| formula | symmetry | system | theory | result |
|---|---|---|---|---|
| Ta1 Te4 Ti4 | No. 87 | face: (0 0 1) | r²SCAN | mean surface energy of the equilibrium shape 0.40 J/m²; share of the equilibrium shape on its main form of face 85 %; flatness of the equilibrium shape 1; elongation of the equilibrium shape 3.8; sphericity of the equilibrium shape 0.72; formation energy of a 5 nm particle -0.651 eV per atom |
| Hf1 O4 Zr1 | No. 19 | - | a fit to the RPA's screening (on r2SCAN's bands) | inverse range of the screening 1.49 Å⁻¹ |
| Hf1 O4 Pb1 | No. 18 | - | r²SCAN | bulk modulus 139 GPa |
| Cd2 Hg2 Se3 Te1(20-1) slab | No. 5 | - | r2SCAN+rVV10 | surface energy 0.36 J/m² |